Calculated properties

Task: estimate the DFT-HSE06 result for a neutral Ta-on-Y antisite (site 2 of 2) in Pt12TaY3 (space group P4/mmm) (32-atom cell).
Answer: near-Fermi-level density of states (DOS, window half-width ≈ 0.4 eV) 0.223 states/eV per atom

Task: estimate the DFT-HSE06 result for a (110)-oriented film of Ga2NP (about 9 Å thick (on the ordered crystal's own axes)).
Answer: theoretical lowest direct band-gap energy E_dir 2.419 eV

Q: What does r2SCAN+SOC give for CaScSe2 (space group P4/mmm)?
A: The near-Fermi-level density of states (DOS, window half-width ≈ 0.4 eV) is 0.450 states/eV per atom.

Q: What does DFT-r2SCAN give for a Ge substitutional on B in BC4CsN4 (space group C2/c) (1 in 4)?
A: The energy of substitution is 4.48 eV.

Q: What does DFT-r2SCAN give for Cs2Ni3Te4 (space group Fmmm) (remark: doubtful)?
A: The direction-averaged hole mass mh (harmonic mean) is 0.796 mₑ.

Task: estimate the DFT-r2SCAN result for a Zn substitutional on Ni (next to 2 Mn, 8 Ni and 2 Pt) in FeMnNi12Pt2 (space group P4/mmm) (1 in 24).
Answer: lattice parameter a 5.090 angstrom, c 7.144 angstrom, doped-site bond distance d_avg, averaged over the 12 nearest neighbours 2.577 angstrom and relative change in volume per atom 0.721 %

Q: What does r2SCAN+D3(BJ)+SOC give for AuRu2Y3(110) (space group P4/mmm) (9.6 Å film)?
A: The γ_surf is 1.78 J/m².

Q: What does DFT (LDA) give for a Mn substitutional on Ni (4-fold site) in Co3CuNi2S8 (space group R3m) (1 in 4)?
A: The near-Fermi-level density of states (DOS, window half-width ≈ 0.4 eV) is 0.519 states/eV per atom, the spin polarization near the Fermi level is -2.39 %, the M_tot per cell is 1.539 Bohr magnetons and the largest local spin magnetic moment μ_spin is 1.760 Bohr magnetons.

Q: What does DFT-PBEsol give for the (110) surface of Ru2PtNiAl4 (space group P4/mmm) (6.4 Å film)?
A: The WF is 4.89 eV.

Q: What does DFT-HSE06 give for LaNi4Sn2Y(11-20) (space group P-6m2) (8.7 Å film)?
A: The near-Fermi-level density of states (DOS, window half-width ≈ 0.2 eV) is 0.492 states/eV per atom.

Q: What does EAM (force field) give for the (11-20) surface of MgAu2AgAl2 (space group P-3m1) (9.0 Å film)?
A: The γ_surf is 0.89 J/m².

Q: What does r2SCAN+SOC give for CuPd4Sn(010) (space group C2/m) (8.6 Å film)?
A: The near-Fermi-level density of states (DOS, window half-width ≈ 0.2 eV) is 0.405 states/eV per atom.

Task: estimate the DFT-r2SCAN result for CoMg4 (space group Pm-3m).
Answer: theoretical band gap 0.00 eV

Q: What does DFT-HSE06 give for the (100) surface of YPd2Si (space group Pnma) (10.9 Å film)?
A: The near-Fermi-level density of states (DOS, window half-width ≈ 0.2 eV) is 0.416 states/eV per atom.

Q: What does DFT-r2SCAN give for IrO6PoRb (space group P312) (remark: doubtful)?
A: The direction-averaged hole mass mh (harmonic mean) is 0.867 mₑ.

Task: estimate the HLE16 result for a W substitutional on Cu in 3R-copper aluminum oxide (1 in 16) (remark: doubtful).
Answer: theoretical widest band gap in the vicinity of the Fermi level 1.745 eV

Task: estimate the TM result for a Cd substitutional on Ca in C2CaCoFe (space group I-4m2) (1 in 5).
Answer: near-Fermi-level density of states (DOS, window half-width ≈ 0.4 eV) 0.410 states/eV per atom

Q: What does HSE03 give for NiRh8(110) (space group I4/mmm) (22.5 Å film)?
A: The near-Fermi-level density of states (DOS, window half-width ≈ 0.2 eV) is 1.222 states/eV per atom.

Task: estimate the r2SCAN+rVV10 result for CN2Nb3 (space group R32).
Answer: near-Fermi-level density of states (DOS, window half-width ≈ 0.4 eV) 0.349 states/eV per atom

Task: estimate the DFT (LDA) result for an isolated sheet of Se2SnTe2Ti (space group P2/m) (1 layer).
Answer: WF 5.48 eV

Q: What does SOGGA11 give for a neutral Zr-on-Sb antisite in Pd9Sb2Zr (space group P4/mmm) (24-atom cell, from the pure elements)?
A: The energy of formation is -1.68 eV.

Q: What does vdW-DF-cx give for BaBiLi(11-20) (space group P63/mmc) (9.9 Å film)?
A: The CBM depth below vacuum is 2.19 eV.

Task: estimate the DFT-r2SCAN result for As2Mo2P (space group Cm).
Answer: volumetric mass density 7.346 g/cc, average nearest-neighbor distance 2.455 angstrom, lattice parameter a 13.35 angstrom, lattice parameter b 3.225 angstrom, c 9.520 angstrom and ∠(a, c) of the conventional cell 124.7 degrees

Q: What does vdW-DF-C09 give for CuLaS2(100) (space group Pnma) (21.5 Å film)?
A: The E_vac − E_VBM is 5.11 eV.